We ran HSE06 ΔSCF on r2SCAN geometries on the vacancy–F complex (V<sub>Si</sub>–F<sub>C</sub>) in 4H-silicon carbide (4H polytype, charge -3, on the Si site with 4 C at 1.88 to 1.89 Å and the C site with 4 Si at 1.88 to 1.90 Å, atom: C with 3 Si at 1.77 Å, 2.1 Å from the defect) (remark: such values missed their lab check) and found that its carbon 1s core-electron binding energy minus its value at the same site in the defect-free lattice is -3.15 eV and its C 1s core-level shift with respect to the site-averaged pristine bulk value is -3.18 eV.
When a C atom (in C8H11O2Si; bonded to H and 2 C; one of 5 alike) of the adsorbed product of the step O-H* + SiPh(OMe)3 → O-SiPh(OMe)2* + MeOH on hydroxylated monoclinic HfO<sub>2</sub>(-111) surface (2.3 terminal OH/nm², 2.3 bridging OH/nm²) (adsorbate coverage of 0.76 per nm²) is calculated with PBEsol ΔSCF on r2SCAN+rVV10 geometries (remark: not checked against measurements; the product may have lower forms), the core-level C 1s binding-energy shift (relative to C bonded to H and 2 C in gaseous SiPh(OMe)3, a mean over 2 such atoms) is -0.57 eV.
When a C atom (bonded to 3 H and C; C-C 1.51 Å) of intact adsorbed acetylacetone (enol) on bare diamond(100), with symmetric dimers (2×1) (adsorbate coverage of 0.99 per nm²) is calculated with r2SCAN ΔSCF on r2SCAN+rVV10 geometries (remark: not checked against measurements; at best metastable, as a reacted form is lower), the E<sub>B</sub>(C 1s) − E<sub>B</sub>(C 1s of C bonded to 3 H and C in gaseous Hacac, 1.50 Å from its heavy neighbor) is -1.16 eV, the initial-state part of the C 1s shift (relative to C bonded to 3 H and C in gaseous Hacac, 1.50 Å from its heavy neighbour) is 0.41 eV and the final-state (screening) part of the C 1s shift (relative to C bonded to 3 H and C in gaseous Hacac, 1.50 Å from its heavy neighbour) is -1.57 eV.
We ran PBEsol ΔSCF on r2SCAN+rVV10 geometries on a C atom (in a molecule with no bond to the surface; bonded to H, 2 C and Co; one of 5 alike) of intact adsorbed CoCp(CO)2 on α-cristobalite SiO<sub>2</sub>(101) surface with 4.9 single silanol groups per nm² (adsorbate coverage of 0.61 per nm²) (remark: not checked against measurements) and found that its core-level C 1s binding-energy shift (relative to C bonded to H, 2 C and Co in gaseous CoCp(CO)2) is 0.02 eV.
When a C atom (in C5H13O2Si; bonded to 3 H and O; 2.1 Å above the adsorbate-free surface's top heavy atom) of the adsorbed product of the step N-H* + Si(nPr)(OMe)3 → N-Si(nPr)(OMe)2* + MeOH on β-Si<sub>3</sub>N<sub>4</sub>(0001) slab terminated by 6.0 NH<sub>2</sub> and 6.0 NH per square nanometer of surface (adsorbate coverage of 0.67 per nm²) is calculated with HSE06 ΔSCF on r2SCAN+rVV10 geometries (remark: not checked against measurements; the product may have lower forms), the core-level C 1s binding-energy shift (relative to C bonded to 3 H and O in gaseous Si(nPr)(OMe)3, a mean over 3 such atoms) is -1.54 eV.
When a C atom (in C2H6Al; bonded to 3 H and Al; one of 2 alike) of the adsorbed product of the step O-H* + AlMe3 → O-AlMe2* + CH4 on amorphous Al<sub>2</sub>O<sub>3</sub> bearing 7.2 OH groups per square nanometer (adsorbate coverage of 0.90 per nm²) is calculated with PBEsol ΔSCF on r2SCAN+rVV10 geometries (remark: not checked against measurements; one small patch, and a learned potential made the glass; the surface is metastable, as it has a lower form; the product may have lower forms), the C 1s XPS chemical shift vs. gas-phase Al(CH3)3 (its C bonded to 3 H and Al) is -0.86 eV.
We ran HSE06 ΔSCF on a C atom (bonded to 1 H at 1.09 Å and 3 Si at 1.88 Å; bonded to the added H; 4.0 Å into the 4H-SiC from the interface) at interstitial H (charge +1; 2.9 Å into the 4H-SiC from the interface) in a stack of SiO<sub>2</sub> film on (1-100)-oriented 4H-SiC (remark: atoms' shifts narrowly missed their lab check; one small model of the interface) and found that its C 1s binding energy shift with respect to the same atom without the defect is 0.89 eV.
When a C atom (in C8H20N2Ti; bonded to 3 H and C; one of 4 alike) of the adsorbed product of the step O-H* + O-Ti(NEt2)3* → (O)2Ti(NEt2)2* + HNEt2 (earlier: Ti(NEt2)4 binds at O-H and loses NEt2 as HNEt2) on hydroxylated anatase TiO2(001), with 4.7 terminal OH per nm² (coverage 0.78 per nm²) is calculated with r2SCAN ΔSCF on r2SCAN+rVV10 geometries (remark: not checked against measurements; the real surface's full reconstruction is left out; the product may have lower forms), the core-level C 1s binding-energy shift (relative to C bonded to 3 H and C in gaseous Ti(NEt2)4) is 0.24 eV, the initial-state part of the C 1s shift (relative to C bonded to 3 H and C in gaseous Ti(NEt2)4) is 0.96 eV and the final-state (screening) part of the C 1s shift (relative to C bonded to 3 H and C in gaseous Ti(NEt2)4) is -0.72 eV.
When a C atom (bonded to H and 2 C; one of 5 alike) of intact adsorbed aniline on adsorbate-free In<sub>2</sub>O<sub>3</sub>(111) in the bixbyite structure (adsorbate coverage of 0.56 per nm²) is calculated with r2SCAN ΔSCF on r2SCAN+rVV10 geometries (remark: not checked against measurements), the C 1s XPS chemical shift vs. C bonded to H and 2 C in gaseous aniline, mean of 5 such atoms is 0.43 eV, the initial-state part of the C 1s shift (relative to C bonded to H and 2 C in gaseous aniline, a mean over 5 such atoms) is 1.68 eV and the final-state (screening) part of the C 1s shift (relative to C bonded to H and 2 C in gaseous aniline, a mean over 5 such atoms) is -1.25 eV.
We ran RPBE ΔSCF on r2SCAN+rVV10 geometries on a C atom (bonded to H and 2 C, and to Ru of the surface; one of 4 alike) of intact adsorbed CpH on bare Ru(0001) (coverage 0.99 per nm²) (remark: not checked against measurements) and found that its core-level C 1s binding-energy shift (relative to C bonded to H and 2 C in gaseous CpH, a mean over 4 such atoms, after adding the adsorbate-free surface's work function) is -1.22 eV.
When a C atom (in C4H10Ga; bonded to 3 H and C; one of 2 alike) of reacted GaEt3 (split into C4H10Ga (on Al and N) and C2H5 (on Al)) on clean AlN(10-10) (adsorbate coverage of 1.08 per nm²) is calculated with r2SCAN ΔSCF on r2SCAN+rVV10 geometries (remark: not checked against measurements; other products may be lower), the C 1s binding energy shift relative to C bonded to 3 H and C in gas-phase GaEt3 is 0.07 eV, the initial-state part of the C 1s shift (relative to C bonded to 3 H and C in gaseous GaEt3) is 1.59 eV and the final-state contribution to the C 1s core-level binding-energy shift relative to C bonded to 3 H and C in gas-phase GaEt3 is -1.52 eV.
When a C atom (bonded to 3 H and C) of intact adsorbed HNEtMe on clean Mo(110) (adsorbate coverage of 0.89 per nm²) is calculated with r2SCAN ΔSCF on r2SCAN+rVV10 geometries (remark: not checked against measurements), the core-level C 1s binding-energy shift (relative to C bonded to 3 H and C in gaseous HNEtMe, after adding the adsorbate-free surface's work function) is -0.94 eV, the initial-state part of the C 1s shift (relative to C bonded to 3 H and C in gaseous HNEtMe, after adding the adsorbate-free surface's work function) is 1.47 eV and the final-state (screening) part of the C 1s shift (relative to C bonded to 3 H and C in gaseous HNEtMe, after adding the adsorbate-free surface's work function) is -2.41 eV.
We ran PBEsol ΔSCF on r2SCAN+rVV10 geometries on a C atom (in C9H24HfN3; bonded to 3 H and N; one of 3 alike) of the adsorbed product of the step O-H* + Hf(NEtMe)4 → O-Hf(NEtMe)3* + HNEtMe on hydroxylated h-La<sub>2</sub>O<sub>3</sub>(0001) with 10.0 OH nm⁻² (adsorbate coverage of 0.83 per nm²) (remark: not checked against measurements; one of several forms of this termination; the surface is metastable, as it has a lower form; the product may have lower forms; a little less sure, as it converged slowly) and found that its core-level C 1s binding-energy shift relative to C bonded to 3 H and N in gaseous Hf(NEtMe)4, a mean over 4 such atoms is -1.53 eV.
When a C atom (in CH3; bonded to 3 H, and to 3 Rh of the surface) of the adsorbed product of the step Pt(MeCp)Me3 → Pt(MeCp)Me2* + Me* on clean Rh(111) (adsorbate coverage of 1.01 per nm²) is calculated with PBEsol ΔSCF on r2SCAN+rVV10 geometries (remark: not checked against measurements; the product may have lower forms), the core-level C 1s binding-energy shift (relative to C bonded to 3 H and C in gaseous Pt(MeCp)Me3, after adding the adsorbate-free surface's work function) is -1.46 eV.
When a C atom (in CH3Al; bonded to 3 H and Al) of reacted AlMe3 (split into CH3Al (on O), CH3 (on O) and CH3CuO (with CuO from the slab, with no bond to the surface)) on clean Cu<sub>2</sub>O(111) (adsorbate coverage of 0.81 per nm²) is calculated with PBEsol ΔSCF on r2SCAN+rVV10 geometries (remark: not checked against measurements; another termination may be more stable; the surface is metastable, as it has a lower form; includes a rearrangement of the slab; other products may be lower), the C 1s XPS chemical shift vs. gas-phase Al(CH3)3 (its C bonded to 3 H and Al) is -0.70 eV.
When a C atom (in C4H10Al; bonded to 3 H and C; one of 2 alike) of reacted AlEt3 (split into C4H11AlO (with OH from the slab, with no bond to the surface) and C2H5 (on Si)) on Si<sub>0.5</sub>Ge<sub>0.5</sub>(100) with all dimers as OH–Si–Ge–H, alternating in orientation along the row (adsorbate coverage of 0.82 per nm²) is calculated with r2SCAN ΔSCF on r2SCAN+rVV10 geometries (remark: not checked against measurements; one random arrangement of the alloy; other products may be lower), the C 1s chemical shift ΔE<sub>b</sub> against C with 3 H and one C as neighbours in a free triethylaluminium (TEAl) molecule is -0.97 eV, the initial-state C 1s CLS vs. C bonded to 3 H and C in gas-phase AlEt3 is 0.25 eV and the final-state relaxation contribution to the C 1s core-level binding-energy shift vs. gaseous AlEt3 (C bonded to 3 H and C) is -1.22 eV.
We ran r2SCAN ΔSCF on r2SCAN+rVV10 geometries on a C atom (in C2H6N; bonded to 3 H and N; one of 4 alike) of the adsorbed product of the step Ti(NMe2)3* → Ti(NMe2)2* + NMe2* (earlier: Ti(NMe2)4 dissociates at its bond to NMe2) on clean W(110) (adsorbate coverage of 0.88 per nm²) (remark: not checked against measurements; the product may have lower forms) and found that its core-level C 1s binding-energy shift (relative to C bonded to 3 H and N in gaseous Ti(NMe2)4, a mean over 8 such atoms, after adding the adsorbate-free surface's work function) is -0.53 eV, its initial-state part of the C 1s shift (relative to C bonded to 3 H and N in gaseous Ti(NMe2)4, a mean over 8 such atoms, after adding the adsorbate-free surface's work function) is 1.88 eV and its final-state (screening) part of the C 1s shift (relative to C bonded to 3 H and N in gaseous Ti(NMe2)4, a mean over 8 such atoms, after adding the adsorbate-free surface's work function) is -2.41 eV.
We ran HSE06 ΔSCF on r2SCAN+rVV10 geometries on a C atom (bonded to 3 H and Al; C-Al 1.97 Å) of intact adsorbed AlMe2Cl on hydroxyl-covered monoclinic ZrO<sub>2</sub>(-111) with a bridging OH density of 4.5 × 10¹⁴ cm⁻² (adsorbate coverage of 0.75 per nm²) (remark: not checked against measurements; partly dissociated, with a bond stretched by over 18%; a bond of the surface opens) and found that its C 1s CLS (reference: C bonded to 3 H and Al in AlMe2Cl gas) is -2.10 eV.
When a C atom (in C3H9Si; bonded to 3 H and Si; one of 3 alike) of reacted SiMe3Cl (split into C3H9Si (on F) and Cl (on Zn)) on fluorinated wurtzite ZnO(10-10) (F coverage 11.9 nm⁻²) (adsorbate coverage of 0.75 per nm²) is calculated with PBEsol ΔSCF on r2SCAN+rVV10 geometries (remark: not checked against measurements; the surface is metastable, as it has a lower form; other products may be lower), the C 1s core-level shift with respect to C bound to 3 H and Si in gaseous trimethylchlorosilane is -0.27 eV.
We ran r2SCAN ΔSCF on r2SCAN+rVV10 geometries on a C atom (in C2H6N; bonded to 3 H and N; one of 2 alike) of the adsorbed product of the step Ti(NMe2)4 → Ti(NMe2)3* + NMe2* on bare Cu(100) (coverage 0.99 per nm²) (remark: not checked against measurements; the product may have lower forms) and found that its core-level C 1s binding-energy shift (relative to C bonded to 3 H and N in gaseous Ti(NMe2)4, a mean over 8 such atoms, after adding the adsorbate-free surface's work function) is -1.00 eV, its initial-state part of the C 1s shift (relative to C bonded to 3 H and N in gaseous Ti(NMe2)4, a mean over 8 such atoms, after adding the adsorbate-free surface's work function) is 1.19 eV and its final-state (screening) part of the C 1s shift (relative to C bonded to 3 H and N in gaseous Ti(NMe2)4, a mean over 8 such atoms, after adding the adsorbate-free surface's work function) is -2.19 eV.
When a C atom (in CHO2; bonded to H and 2 O) of the adsorbed product of the step OH* + HCOOH → O2CH* + H2O on hydroxylated rutile SnO<sub>2</sub>(110) with surface densities of 4.7 terminal and 4.7 bridging OH per nm² (adsorbate coverage of 0.78 per nm²) is calculated with PBEsol ΔSCF on r2SCAN+rVV10 geometries (remark: not checked against measurements; the product may have lower forms; less sure, as electrons probably drifted into a level that the hole pulls down), the C 1s core-level shift relative to C bonded to H and 2 O in gas-phase HCOOH is -1.90 eV.
We ran PBEsol ΔSCF on r2SCAN+rVV10 geometries on a C atom (in C7H9Ru; bonded to 3 C and Ru) of the adsorbed product of the step Ru(EtCp)2 → Ru(EtCp)* + EtCp* on Ir(111)-(2×2) with 0.25 ML of O in fcc sites (adsorbate coverage of 0.98 per nm²) (remark: not checked against measurements; the product may have lower forms) and found that its core-level C 1s binding-energy shift (relative to C bonded to 3 C and Ru in gaseous Ru(EtCp)2, after adding the adsorbate-free surface's work function) is 0.40 eV.
We ran RPBE ΔSCF on r2SCAN+rVV10 geometries on a C atom (in C2H6N; bonded to 3 H and N; one of 2 alike) of the adsorbed product of the step Hf(NMe2)4 → Hf(NMe2)3* + NMe2* on clean Al(111) (adsorbate coverage of 0.91 per nm²) (remark: not checked against measurements; the product may have lower forms) and found that its core-level C 1s binding-energy shift (relative to C bonded to 3 H and N in gaseous Hf(NMe2)4, a mean over 8 such atoms, after adding the adsorbate-free surface's work function) is -1.28 eV.
We ran HSE06 ΔSCF on r2SCAN+rVV10 geometries on a C atom (bonded to 3 H and C; one of 4 alike) of intact adsorbed SiH2(NEt2)2 on bare Si(100) in the p(2×2) buckled-dimer reconstruction (adsorbate coverage of 0.42 per nm²) (remark: not checked against measurements; partly dissociated, with a bond stretched by over 18%; at best metastable, as a reacted form is lower) and found that its C 1s BE shift relative to C bonded to 3 H and C in isolated gas-phase BDEAS is -0.14 eV.